wurtzite GaN (P63mc), Cd on Ga's site next to P on N's site, charge 0, spin 1/2, about Cs symmetry by DD-PBE0 on HSE06 geometries => net spin on all the Cd atoms 0.09 electrons, net spin on all the Ga atoms 0.03 electrons, net spin on all the N atoms 0.40 electrons, net spin on all the P atoms 0.48 electrons